Calculated properties

## V_O near the interface of amorphous HfO2 deposited on monolayer WSe2, d = 1.5 Å from interface 2 into a-HfO2, local coordination 3 × Hf
HSE06+D3(BJ) results
remark: one site in one model; shallow levels aren't counted; a nearby site is lower; a lower state of another sort isn't counted; a lower structure may be missing
charge state of lowest formation energy for EF from Ev to Ec of monolayer WSe2: 2 e